Task: estimate the DD-RSH-CAM result for the Ta interstitial (Taᵢ) in zircon (ZrSiO₄) (remark: a lower state may be missing; a charge may not be stable; this method missed its lab check on levels).
Answer: zero-phonon line (ZPL) for electron capture at q = +4 4.00 eV, structural relaxation energy after a defect of charge +4 captures an electron 0.91 eV, ⟨ħω⟩ (e⁻ capture, initial q = +4) 87 meV, lower-bound estimate of the Huang–Rhys parameter S for electron trapping in charge state +4 10.4, classical electron capture barrier ΔEb (initial charge +4) 2.63 eV and luminescence band maximum for radiative capture of an electron by the defect with charge +4 3.09 eV

Q: What does HSE06 ΔSCF on r2SCAN+rVV10 geometries give for a surface F atom (bonded to Hf, and to Zr of the adsorbate; 0.8 Å below the adsorbate-free surface's top heavy atom; one of 2 alike) beside intact adsorbed ZrCl4 on F-terminated amorphous HfO₂ (6.7 F nm⁻²) (areal coverage of 0.84 per square nanometer) (remark: its lab check passed, but had no case like this; one small patch, and a learned potential made the glass; the surface is metastable, as it has a lower form; a bond of the surface opens)?
A: The F 1s core-level binding energy (CLBE, from the surface's pre-adsorption vacuum level, aligned to one measured peak) is 691.34 eV.

Q: What does HSE06 at r2SCAN's lattice give for the As-Be pair (As_Ga–Be_Ga) in cubic gallium arsenide (charge +1, Cs symmetry, local vibrational mode: the 3rd highest of 3)?
A: The ω_harm (64-site cell, 1 k-point) is 426 cm-1.

Q: What does LAK on r2SCAN geometries give for an O atom (bonded to 2 In, 1 Ga and 1 Zn at 1.84 to 2.30 Å) in amorphous In-Ga-Zn oxide (In:Ga:Zn = 2:1:3) (defect-free, quenched sample 7) (remark: such values missed their lab check; a learned potential made the glass)?
A: The ¹⁷O C_Q is 1.92 MHz.